Simulation summary

Compound; Symmetry; System; Functional; Remark; Result
amorphous gallium zinc oxide with an atomic Ga:Zn ratio of 1:1; -; "Ga atom (bonded to 4 O; 3.73 Å from the defect) at interstitial H (charge -1; as H on metal; nearest metals Zn at 1.6 Å, Ga at 2.2 Å, Ga at 2.4 Å, Ga at 2.9 Å and Ga at 3.0 Å)"; r2SCAN; "such values missed their lab check; a learned potential made the glass; usually not the lowest form at this charge; the sign means little, as η is near 1"; "NQCC C_Q for Ga-71 14.0 MHz; quadrupolar asymmetry 0.98"
4H-SiC; P63mc; Cl on the C site complexed with a Si vacancy defect, 4H polytype, charge 0, spin 1/2, on the hexagonal site of C and the quasi-cubic site of Si, about C1 symmetry, nucleus: Cl with 3 Si at 2.26 to 2.28 Å, part of the defect, 3.02 Å from the atom with the most spin; HSE06; "the isotropic part lacks core polarization; in a test radical the isotropic part was over 25% off the all-electron value"; "smallest-magnitude principal value of the ³⁵Cl hyperfine tensor -3.09 MHz; ³⁵Cl A-tensor eigenvalue with the middle absolute value -5.05 MHz; chlorine-35 hyperfine interaction principal value of greatest magnitude -5.79 MHz"
bare a-InGaZnO4; -; "Si atom (in Cl5Si2; bonded to 3 Cl and Si) of reacted Si2Cl6 (split into Cl5Si2 (on O and Zn) and Cl (on Ga)), coverage 0.86 per nm²"; HSE06 ΔSCF on r2SCAN+rVV10 geometries; "its lab check passed, but had no case like this; one small patch, and a learned potential made the glass; other products may be lower"; Si 2p3/2 XPS binding energy referred to the vacuum level of the surface before adsorption and calibrated to a single measured peak 109.06 eV
COS adsorbed on α-quartz SiO2(0001) with 9.7 geminal silanols per nm²; -; coverage 0.70 per nm², intact; r2SCAN+rVV10; this method missed its lab check; E_ads (negative for stable adsorption) -0.26 eV
Ge-I; -; Os on a lattice site, at the measured lattice, charge 0, atom: Ge with 1 Os at 2.38 Å and 3 Ge at 2.47 Å, 2.4 Å from the defect; PBEsol ΔSCF on r2SCAN geometries; "such values missed their lab check; one k-point can split like atoms by about 0.3 eV"; Ge 2p core-level shift relative to the perfect crystal -0.33 eV
wurtzite GaN co-doped with Zn (8.33% of cation sites) and Hf (8.33% of cation sites); -; stress-free, one quasi-random Ga40Zn4Hf4N48 cell, uniform polarization reversal through the layered hexagonal structure; HSE06 on r2SCAN+rVV10 geometries; not checked against measurements; polarisation switching barrier 363.9 meV per formula unit
S-site CH3 substitutional in a freestanding trigonal-prismatic (2H) WS2 monolayer; -; -; rev-vdW-DF2; "the same atoms are lower as another defect; a lower bound, as the guest's own compounds aren't counted; not checked against measurements"; "ΔH_f of the neutral defect, W-rich, C referenced to graphite and H to H2 gas 2.15 eV; ΔH_f of the neutral defect, S-rich, C referenced to graphite and H to H2 gas 3.39 eV"
dissociation of adsorbed CoI2 into adsorbed CoI and I on the Co/Si-terminated CoSi(100) surface; -; -; optB88-vdW//rev-vdW-DF2; the same calculation in rev-vdW-DF2 missed its lab check; E_TS − E_IS, with the adsorbed reactant as initial state 0.67 eV